Within PBEsol, tetragonal SrZrO2S [#99] is found to have a Debye temperature derived from elastic moduli of 380.2 K.

tetragonal BiAlO2S [#99] was studied in LDA, where its Debye temperature derived from elastic moduli equals 393.1 K.

Within PBEsol, TaNb3Au2 [Amm2] is found to have a Debye temperature derived from elastic moduli of 260.1 K.

rhombohedral CaLa2SiO6 [#148] was studied in PBEsol, where its Debye temperature derived from elastic moduli equals 443.7 K.

rhombohedral Li4PbSb2 [#166] was studied in PBEsol, where its Debye temperature derived from elastic moduli equals 243.6 K.

Within PBEsol, orthorhombic La3Y3Al2C2 [#69] is found to have a Debye temperature derived from elastic moduli of 341.9 K.

tetragonal CoGa2Se4 [#121] was studied in PET-OMat-S (machine-learned potential), where its Debye temperature derived from elastic moduli equals 241.4 K.

Within PBEsol, rhombohedral CsYIn2Br6 [#146] is found to have a Debye temperature derived from elastic moduli of 70.15 K.